| Crystal | Space group | Case | Theory | Calculated band gap [eV] |
|---|---|---|---|---|
| tetragonal beryllium zinc lead arsenide BeZnPb2As4 | I-42m | with the lattice vectors of BeZnSn2As4 | HSE | 0.00 |
| Al2NP | Pmn21 | - | HSE | 1.04 |
| hexagonal CoNi5 intermetallic | P-62m | (0001) plane strained biaxially by -1% | r²SCAN | 0.00 |
| Mn5Pt | P-62m | - | optB88-vdW | 0.00 |